Calculated properties

| Compound | Space group | Case | Method | Result |
|---|---|---|---|---|
| monoclinic Ga2AlMn3Sc6C3 | C2/m, no. 12 | -2.4% [100] uniaxial strain, lateral dimensions fixed | DFT (PBEsol) | average DOS within approximately ±0.4 eV of the Fermi level 0.426 states/eV per atom; E_strained − E_unstrained 7.818 meV per atom; uniaxial stress σ (positive in tension) -7.095 GPa |
| tetragonal Pt2CoPd | P4/mmm, no. 123 | - | PBEsol+DMFT | maximum PM-phase persistent d-shell moment 1.735 Bohr magnetons; largest equal-time local magnetic moment of any d shell 1.954 Bohr magnetons |
| tetragonal CsAuBr3 perovskite | I4/mmm | -2.4% biaxial strain in the (001) plane, other dimensions held | revTPSS | reciprocal of the direction-averaged inverse hole effective mass 0.131 m_e; E_strained − E_unstrained 5.713 meV per atom; direction-averaged in-plane stress σip (positive for tension) -1.169 GPa |
| Rb2PbBr2I2 | I4/mmm | - | LAK | reciprocal of the direction-averaged inverse hole effective mass 0.481 m_e |
| SnS2 | - | sheet, +3% equibiaxial in-plane strain | DFT-LDA | electron affinity χ 5.56 eV |
| InGa6As5Bi2 | Imm2 | +1.5% biaxial strain in the (001) plane | PET-MAD-S 1.6 (machine-learned potential) | V/N 26.4 Å^3/atom |
| tetragonal Au3Ta5 | P4/mmm, no. 123 | - | hybrid DFT (HSE06) | theoretical electronic band gap 0.00 eV |
| MgCd4S3Te2 | R3m | -1.5% uniaxial strain along [0001] | hybrid DFT (HSE06) | V/N 28.7 Å^3/atom |